Relaxed structures from a DFT study of the ligand transfer F* + TiBr4 → Br* + TiFBr3, which hands Br to a top Si atom (originally bonded to 3 O and 1 F) on α-cristobalite SiO2(101) with 4.9 F per nm²

They can include metastable forms and reference structures, such as a clean host or a free molecule. Learned potentials proposed many of the starting structures, and made any amorphous part.

A slab (Br4F8H8O56Si32Ti), relaxed in r2SCAN+rVV10 with the first 40 atoms held:
109
Lattice="12.8567 0 0 -2.0524 12.6918 0 0 0 25" pbc="T T F"
H 7.08 2.814 6
H 3.353 5.987 6
H -0.375 9.16 6
H 8.755 12.333 6
H 1.73 0.184 6.474
H 10.859 3.357 6.474
H 7.132 6.53 6.474
H 3.405 9.703 6.474
O 5.86 1.102 7.332
O 2.133 4.275 7.332
O 11.262 7.448 7.332
O 7.535 10.621 7.332
Si 6.589 2.542 7.355
Si 2.862 5.715 7.355
Si -0.866 8.888 7.355
Si 8.264 12.061 7.355
Si 2.254 0.295 7.843
O 9.267 0.518 7.774
Si 11.383 3.467 7.843
O 5.539 3.691 7.774
Si 7.656 6.64 7.843
O 1.812 6.864 7.774
Si 3.929 9.813 7.843
O 10.941 10.037 7.774
O 0 2.816 7.898
O 9.129 5.989 7.898
O 5.402 9.162 7.898
O 1.675 12.335 7.898
Si 5.232 0.017 8.345
O 2.383 1.84 8.29
Si 1.505 3.19 8.345
O 11.512 5.013 8.29
Si 10.634 6.363 8.345
O 7.785 8.186 8.29
Si 6.907 9.536 8.345
O 4.058 11.358 8.29
O 7.806 2.577 8.414
O 4.078 5.75 8.414
O 0.351 8.923 8.414
O 9.481 12.096 8.414
Si 9.104 1.719 8.846
Si 5.378 4.893 8.843
Si 1.649 8.064 8.846
Si 10.778 11.237 8.845
O 10.408 2.674 8.866
O 6.681 5.848 8.865
O 2.953 9.019 8.865
O -0.774 12.192 8.866
O 5.264 0.645 9.833
O 1.532 3.815 9.835
O 10.666 6.992 9.834
O 6.932 10.164 9.835
O 8.901 1.127 10.332
O 5.18 4.302 10.328
O 1.449 7.47 10.332
O 10.575 10.642 10.33
Si 4.699 0.359 11.316
O 0.22 2.104 11.309
Si 0.97 3.536 11.321
O 9.37 5.276 11.308
Si 10.11 6.712 11.322
O 5.64 8.444 11.312
Si 6.377 9.882 11.324
O 1.912 11.611 11.301
O 3.64 1.505 11.72
O -0.07 4.697 11.734
O 9.064 7.868 11.733
O 5.333 11.039 11.741
Si 9.503 1.277 11.826
Si 5.783 4.445 11.821
Si 2.055 7.619 11.825
Si -1.675 10.794 11.821
O 10.971 0.61 11.899
O 7.257 3.793 11.895
O 3.525 6.961 11.899
O -0.205 10.133 11.893
O 9.653 2.829 12.245
O 2.196 9.172 12.245
O -1.533 12.348 12.237
Si 12.481 0.989 12.308
Si 8.765 4.168 12.309
O 5.919 5.995 12.257
Si 5.034 7.336 12.315
Si 1.305 10.508 12.304
O 5.905 0.398 12.386
O 2.178 3.561 12.389
O 11.321 6.749 12.387
O 7.591 9.919 12.386
O 8.512 0.507 12.833
Si 3.489 2.713 12.781
O 4.793 3.647 12.8
Si -0.23 5.9 12.799
O 1.071 6.844 12.835
Si 8.898 9.073 12.796
O 10.197 10.02 12.832
Si 5.163 12.249 12.8
F 12.527 1.56 13.771
F 8.817 4.75 13.768
F 5.081 7.928 13.77
F 1.346 11.089 13.764
F 3.298 2.114 14.219
F -0.434 5.312 14.236
F 8.695 8.484 14.232
F 4.958 11.667 14.239
Br 6.533 2.79 15.617
Br 3.624 5.316 15.567
Ti 4.84 3.798 16.859
Br 3.422 2.182 17.713
Br 5.804 4.952 18.621

A slab (Br4F8H8O56Si32Ti), relaxed in r2SCAN+rVV10 with the first 40 atoms held:
109
Lattice="12.8567 0 0 -2.0524 12.6918 0 0 0 25" pbc="T T F"
H 7.08 2.814 6
H 3.353 5.987 6
H -0.375 9.16 6
H 8.755 12.333 6
H 1.73 0.184 6.474
H 10.859 3.357 6.474
H 7.132 6.53 6.474
H 3.405 9.703 6.474
O 5.86 1.102 7.332
O 2.133 4.275 7.332
O 11.262 7.448 7.332
O 7.535 10.621 7.332
Si 6.589 2.542 7.355
Si 2.862 5.715 7.355
Si -0.866 8.888 7.355
Si 8.264 12.061 7.355
Si 2.254 0.295 7.843
O 9.267 0.518 7.774
Si 11.383 3.467 7.843
O 5.539 3.691 7.774
Si 7.656 6.64 7.843
O 1.812 6.864 7.774
Si 3.929 9.813 7.843
O 10.941 10.037 7.774
O 0 2.816 7.898
O 9.129 5.989 7.898
O 5.402 9.162 7.898
O 1.675 12.335 7.898
Si 5.232 0.017 8.345
O 2.383 1.84 8.29
Si 1.505 3.19 8.345
O 11.512 5.013 8.29
Si 10.634 6.363 8.345
O 7.785 8.186 8.29
Si 6.907 9.536 8.345
O 4.058 11.358 8.29
O 7.806 2.577 8.414
O 4.078 5.75 8.414
O 0.351 8.923 8.414
O 9.481 12.096 8.414
Si 9.104 1.719 8.844
Si 5.376 4.892 8.846
Si 1.649 8.065 8.845
Si 10.779 11.238 8.845
O 10.408 2.674 8.866
O 6.681 5.846 8.865
O 2.953 9.02 8.865
O -0.775 12.193 8.865
O 5.264 0.646 9.833
O 1.531 3.818 9.834
O 10.667 6.99 9.835
O 6.937 10.166 9.833
O 8.899 1.125 10.329
O 5.175 4.302 10.332
O 1.452 7.472 10.331
O 10.577 10.643 10.33
Si 4.699 0.376 11.319
O 0.223 2.122 11.326
Si 0.975 3.553 11.324
O 9.362 5.288 11.319
Si 10.107 6.721 11.323
O 5.63 8.455 11.306
Si 6.374 9.89 11.319
O 1.895 11.638 11.313
O 3.657 1.539 11.718
O -0.061 4.718 11.732
O 9.065 7.885 11.724
O 5.332 11.051 11.728
Si 9.505 1.279 11.82
Si 5.783 4.454 11.824
Si 2.054 7.635 11.824
Si -1.676 10.802 11.822
O 10.974 0.616 11.891
O 7.254 3.796 11.892
O 3.521 6.971 11.908
O -0.208 10.139 11.901
O 9.654 2.834 12.233
O 5.922 6.008 12.243
O 2.202 9.192 12.228
O -1.529 12.359 12.23
Si 12.481 0.996 12.309
Si 8.762 4.169 12.31
Si 5.034 7.346 12.311
Si 1.302 10.52 12.308
O 5.909 0.407 12.386
O 2.19 3.588 12.383
O 11.313 6.758 12.393
O 7.582 9.924 12.388
O 8.516 0.51 12.831
Si 3.496 2.739 12.787
O 4.805 3.669 12.831
Si -0.231 5.918 12.8
O 1.058 6.878 12.834
Si 8.895 9.084 12.793
O 10.189 10.038 12.833
Si 5.165 12.254 12.793
F 12.513 1.551 13.78
F 8.805 4.73 13.777
F 5.093 7.933 13.768
F 1.346 11.087 13.774
F 3.285 2.13 14.218
F -0.428 5.324 14.236
F 8.695 8.487 14.227
F 4.962 11.663 14.229
Br 3.167 5.589 15.342
Br 0.927 2.835 16.684
Ti 2.842 4.072 17.086
Br 4.691 2.688 17.287
Br 2.576 5.26 19.06

A slab (Br4F8H8O56Si32Ti), relaxed in r2SCAN+rVV10 with the first 40 atoms held:
109
Lattice="12.8567 0 0 -2.0524 12.6918 0 0 0 25" pbc="T T F"
H 7.08 2.814 6
H 3.353 5.987 6
H -0.375 9.16 6
H 8.755 12.333 6
H 1.73 0.184 6.474
H 10.859 3.357 6.474
H 7.132 6.53 6.474
H 3.405 9.703 6.474
O 5.86 1.102 7.332
O 2.133 4.275 7.332
O 11.262 7.448 7.332
O 7.535 10.621 7.332
Si 6.589 2.542 7.355
Si 2.862 5.715 7.355
Si -0.866 8.888 7.355
Si 8.264 12.061 7.355
Si 2.254 0.295 7.843
O 9.267 0.518 7.774
Si 11.383 3.467 7.843
O 5.539 3.691 7.774
Si 7.656 6.64 7.843
O 1.812 6.864 7.774
Si 3.929 9.813 7.843
O 10.941 10.037 7.774
O 0 2.816 7.898
O 9.129 5.989 7.898
O 5.402 9.162 7.898
O 1.675 12.335 7.898
Si 5.232 0.017 8.345
O 2.383 1.84 8.29
Si 1.505 3.19 8.345
O 11.512 5.013 8.29
Si 10.634 6.363 8.345
O 7.785 8.186 8.29
Si 6.907 9.536 8.345
O 4.058 11.358 8.29
O 7.806 2.577 8.414
O 4.078 5.75 8.414
O 0.351 8.923 8.414
O 9.481 12.096 8.414
Si 9.104 1.719 8.846
Si 5.378 4.893 8.843
Si 1.649 8.064 8.846
Si 10.778 11.237 8.845
O 10.407 2.674 8.866
O 6.681 5.848 8.865
O 2.953 9.02 8.865
O -0.774 12.192 8.865
O 5.264 0.644 9.833
O 1.532 3.817 9.834
O 10.665 6.988 9.835
O 6.933 10.164 9.834
O 8.901 1.125 10.331
O 5.179 4.304 10.328
O 1.45 7.471 10.332
O 10.575 10.642 10.33
Si 4.697 0.358 11.316
O 0.213 2.107 11.305
Si 0.966 3.537 11.319
O 9.367 5.278 11.321
Si 10.109 6.713 11.325
O 5.642 8.439 11.306
Si 6.376 9.88 11.322
O 1.906 11.612 11.298
O 3.639 1.506 11.72
O -0.071 4.7 11.731
O 9.066 7.872 11.733
O 5.328 11.034 11.738
Si 9.501 1.274 11.825
Si 5.781 4.445 11.822
Si 2.055 7.622 11.825
Si -1.677 10.797 11.822
O 10.969 0.608 11.902
O 7.253 3.79 11.897
O 3.526 6.965 11.9
O -0.208 10.133 11.897
O 9.65 2.826 12.245
O 2.194 9.174 12.246
O -1.532 12.352 12.233
Si 12.479 0.991 12.306
Si 8.761 4.164 12.315
O 5.918 5.994 12.26
Si 5.035 7.336 12.314
Si 1.302 10.509 12.304
O 5.902 0.393 12.387
O 2.174 3.559 12.387
O 11.321 6.753 12.389
O 7.586 9.918 12.387
O 8.509 0.501 12.83
Si 3.486 2.714 12.78
O 4.789 3.647 12.802
Si -0.23 5.902 12.798
O 1.071 6.845 12.834
Si 8.897 9.076 12.796
O 10.192 10.028 12.833
Si 5.16 12.243 12.798
F 12.529 1.564 13.769
F 8.807 4.736 13.778
F 5.087 7.936 13.766
F 1.346 11.094 13.763
F 3.293 2.114 14.219
F -0.434 5.311 14.234
F 8.695 8.487 14.233
F 4.958 11.659 14.237
Br 3.381 5.399 15.437
Br 6.363 2.999 15.775
Ti 4.545 3.962 16.864
Br 3.123 2.319 17.66
Br 5.332 5.193 18.661
